- La$_3$SbO$_7$ (P$\bar{1}$): DFT (r2SCAN) elastic constant (C44) 62.4 GPa, elastic constant (C55) 78.9 GPa, elastic constant (C66) 58.1 GPa, elastic constant (C14) 3.8 GPa, elastic constant (C15) -0.9 GPa, elastic constant (C16) 0.5 GPa
- Ni$_3$Sb$_2$Te$_2$ (Cm): DFT (r2SCAN) elastic constant (C44) 46.1 GPa, elastic constant (C55) 42.5 GPa, elastic constant (C66) 38.3 GPa, elastic constant (C15) -11.9 GPa, elastic constant (C25) -2.1 GPa, elastic constant (C35) -5.5 GPa
- Hf$_4$AlC$_2$ (Cmcm): DFT (r2SCAN) elastic constant (C11) 328 GPa, elastic constant (C12) 110 GPa, elastic constant (C13) 90.1 GPa, elastic constant (C22) 279 GPa, elastic constant (C23) 109 GPa, elastic constant (C33) 288 GPa
- Y2B5 (P21/c): DFT (r2SCAN) elastic constant (C44) 131 GPa, elastic constant (C55) 82.5 GPa, elastic constant (C66) 53.7 GPa, elastic constant (C15) -9.1 GPa, elastic constant (C25) 4.2 GPa, elastic constant (C35) -41.3 GPa